| compound | system | theory | remark | E_c,int from the path's maximum slope, forward direction [MV/cm] | intrinsic coercive field from the maximum slope of the switching path, backward [MV/cm] |
|---|---|---|---|---|---|
| polar orthorhombic (Pca21) ZrO2 with Ca on 3.12% of the cation sites and compensating vacancies on 1.56% of the O sites | (001) film at 0% biaxial strain, one quasi-random Zr31CaO63 cell, uniform polarization reversal with the polar and spacer layers swapping roles | r2SCAN meta-GGA | the same calculation in r2SCAN+rVV10 missed its lab check; real films switch at far lower fields | 8.0 | 6.7 |
| vacancy-compensated Sc-doped Pca2₁ ZrO2, Sc on 6.25% of cation sites and vacancies on 1.56% of O sites | biaxially strained (-1%) (001) film, single Zr30Sc2O63 SQS, coherent polarization reversal through the tetragonal structure | r2SCAN+rVV10 | this method missed its lab check; real films switch at far lower fields | 8.4 | 7.9 |
| polar Pca2₁ phase of HfO2 with 3.12 cat.% Ce | fully relaxed, one Hf31CeO64 SQS, uniform switching through the tetragonal P4_2/nmc structure | r2SCAN+rVV10 | this method missed its lab check; real films switch at far lower fields | 18.0 | 18.3 |
| vacancy-compensated Mg-doped Pca2₁ Hf0.5Zr0.5O2, Mg on 3.12% of cation sites and vacancies on 1.56% of O sites | (111) thin film, in-plane biaxial strain +1%, one Zr16Hf15MgO63 quasirandom supercell, homogeneous ferroelectric switching along the Pbcm path in which O²⁻ penetrates the cation planes | r2SCAN+rVV10 | this method missed its lab check; real films switch at far lower fields | 16.5 | 15.8 |
| vacancy-compensated Sc-doped Pca2₁ HfO2, Sc on 12.5% of cation sites and vacancies on 3.12% of O sites | 0 GPa, one Hf28Sc4O62 quasirandom supercell, spatially uniform +P to −P switching, cross-plane oxygen motion through Pbcm | DFT-LDA | the same calculation in r2SCAN+rVV10 missed its lab check; real films switch at far lower fields | 18.2 | 18.2 |
| polar orthorhombic (Pca21) Hf0.5Zr0.5O2 with Be on 6.25% of the cation sites and compensating vacancies on 3.12% of the O sites | stress-free, one quasi-random Hf15Zr15Be2O62 cell, uniform polarization reversal with oxygen crossing the cation planes, through Pbcm | DFT (PBEsol) | the same calculation in r2SCAN+rVV10 missed its lab check; real films switch at far lower fields | 20.9 | 22.1 |
| wurtzite Al0.67Sc0.33N containing 8.33 at.% yttrium relative to total cations | σ = 0, Al28Sc16Y4N48 SQS (one configuration), homogeneous P reversal, wurtzite → h-BN-like → inverted wurtzite | r2SCAN meta-GGA | the same calculation in r2SCAN+rVV10 missed its lab check; real films switch at far lower fields | 13.6 | 13.7 |
| polar orthorhombic (Pca21) Hf0.5Zr0.5O2 with Ce on 6.25% of the cation sites | (001) film at 0% biaxial strain, one quasi-random Hf15Zr15Ce2O64 cell, uniform polarization reversal with the polar and spacer layers swapping roles | r2SCAN meta-GGA | the same calculation in r2SCAN+rVV10 missed its lab check; real films switch at far lower fields | 12.2 | 11.4 |
| vacancy-compensated Y-doped Pca2₁ Hf0.5Zr0.5O2, Y on 6.25% of cation sites and vacancies on 1.56% of O sites | -1% biaxially strained (001) film, disorder represented by a single Hf15Zr15Y2O63 SQS, concerted polarization flip, polar and spacer layers exchanging roles | r2SCAN meta-GGA | the same calculation in r2SCAN+rVV10 missed its lab check; real films switch at far lower fields | 10.5 | 8.0 |
| Ca-substituted wurtzite GaN, 12.5% on cation sites, with 4.17% of N sites vacant to compensate | σ = 0, Ga42Ca6N46 SQS (one configuration), homogeneous P reversal, wurtzite → h-BN-like → inverted wurtzite | DFT-LDA | the same calculation in r2SCAN+rVV10 missed its lab check; real films switch at far lower fields | 32.9 | 34.9 |
| polar orthorhombic (Pca21) Hf0.5Zr0.5O2 with Ca on 6.25% of the cation sites and Nb on 12.5% of the cation sites | stress-free, one quasi-random Hf13Zr13Nb4Ca2O64 cell, uniform polarization reversal with oxygen crossing the cation planes, through Pbcm | r2SCAN meta-GGA | the same calculation in r2SCAN+rVV10 missed its lab check; real films switch at far lower fields | 16.7 | 19.8 |
| orthorhombic Pca2₁ HfO2 | (111) film, ε_biax = +3%, homogeneous ferroelectric switching, layer-swapping path (polar to spacer, spacer to polar) | DFT (PBEsol) | the same calculation in r2SCAN+rVV10 missed its lab check; real films switch at far lower fields | 11.6 | 11.1 |
| polar Pca2₁ phase of Hf0.5Zr0.5O2 with 3.12 cat.% Te | unstressed, a single quasi-random Zr16Hf15TeO64 supercell, uniform P reversal in which polar and spacer layers trade places | DFT-LDA | the same calculation in r2SCAN+rVV10 missed its lab check; another path to the same state is lower; real films switch at far lower fields | 20.5 | 20.8 |
| wurtzite-phase AlN | (0001) film, -2% biaxial strain, homogeneous polarization switching via the h-BN-like structure | r2SCAN meta-GGA | the same calculation in r2SCAN+rVV10 missed its lab check; real films switch at far lower fields | 47.7 | 47.7 |
| polar orthorhombic (Pca21) HfO2 with Si on 6.25% of the cation sites | stress-free, one quasi-random Hf30Si2O64 cell, uniform polarization reversal with the polar and spacer layers swapping roles | r2SCAN+rVV10 | this method missed its lab check; real films switch at far lower fields | 9.1 | 9.5 |
| layer-ordered wurtzite AlN with La on 8.33% of cation sites, filling one basal plane after the next adjacent one | Al44La4N48 cell relaxed to zero stress, spatially uniform P reversal passing through the layered hexagonal configuration | DFT (PBEsol) | the same calculation in r2SCAN+rVV10 missed its lab check; real films switch at far lower fields | 28.9 | 29.3 |
| polar Pca2₁ phase of Hf0.5Zr0.5O2 with 18.8 cat.% Sn | unstressed, a single quasi-random Hf13Zr13Sn6O64 supercell, uniform P reversal in which polar and spacer layers trade places | r2SCAN+rVV10 | this method missed its lab check; real films switch at far lower fields | 6.7 | 7.8 |
| polar Pca2₁ phase of Hf0.5Zr0.5O2 with 3.12 cat.% Sc and 3.12 cat.% Ta | unstressed, a single quasi-random Hf15Zr15ScTaO64 supercell, uniform P reversal in which polar and spacer layers trade places | DFT-LDA | the same calculation in r2SCAN+rVV10 missed its lab check; another path to the same state is lower; real films switch at far lower fields | 20.1 | 20.4 |
| polar Pca2₁ phase of ZrO2 with 12.5 cat.% Ti | fully relaxed, one Zr28Ti4O64 SQS, uniform switching through the tetragonal P4_2/nmc structure | DFT (PBEsol) | the same calculation in r2SCAN+rVV10 missed its lab check; real films switch at far lower fields | 8.4 | 11.2 |
| Mg/Hf co-substituted wurtzite GaN with cation-site fractions of 4.17% Mg and 4.17% Hf | σ = 0, Ga44Mg2Hf2N48 SQS (one configuration), homogeneous P reversal, wurtzite → h-BN-like → inverted wurtzite | DFT-LDA | the same calculation in r2SCAN+rVV10 missed its lab check; real films switch at far lower fields | 36.4 | 35.4 |
| polar Pca2₁ phase of HfO2 with 12.5 cat.% Ga and 12.5 cat.% Nb | 0 GPa, one Hf24Ga4Nb4O64 quasirandom supercell, spatially uniform +P to −P switching, cross-plane oxygen motion through Pbcm | DFT-LDA | the same calculation in r2SCAN+rVV10 missed its lab check; real films switch at far lower fields | 14.1 | 13.3 |
| vacancy-compensated Ca-doped Pca2₁ Hf0.5Zr0.5O2, Ca on 3.12% of cation sites and vacancies on 1.56% of O sites | 0% biaxially strained (001) film, disorder represented by a single Zr16Hf15CaO63 SQS, concerted polarization flip, polar and spacer layers exchanging roles | r2SCAN+rVV10 | this method missed its lab check; real films switch at far lower fields | 10.5 | 10.1 |
| polar Pca2₁ phase of Hf0.5Zr0.5O2 with 3.12 cat.% C | unstressed, a single quasi-random Zr16Hf15CO64 supercell, uniform P reversal in which polar and spacer layers trade places | r2SCAN+rVV10 | this method missed its lab check; real films switch at far lower fields | 13.4 | 7.8 |
| vacancy-compensated Co-doped Pca2₁ Hf0.5Zr0.5O2, Co on 6.25% of cation sites and vacancies on 3.12% of O sites | unstressed, a single quasi-random Hf15Zr15Co2O62 supercell, uniform P reversal in which polar and spacer layers trade places | r2SCAN+rVV10 | this method missed its lab check; real films switch at far lower fields | 9.8 | 4.7 |